Simulation summary

Pt$_5$InGe [P4/mmm] by r2SCAN meta-GGA => D(E) averaged from about 0.2 eV below to about 0.2 eV above E$_F$ 0.418 states/eV per atom
Sr$_2$IrSnN$_2$ [Pmmm] by HSE06 hybrid DFT => calculated energy band gap 0.0 eV
CsSnSb [P3m1] by HSE06 hybrid DFT => calculated energy band gap 0.4 eV
TaNb$_7$AlGaGe$_2$ [P1] by HSE06 hybrid DFT => D(E) averaged from about 0.4 eV below to about 0.4 eV above E$_F$ 0.522 states/eV per atom, mixing enthalpy with respect to P422 Ta$_8$AlGaGe$_2$ and P422 Nb$_8$AlGaGe$_2$ -1.112 meV per atom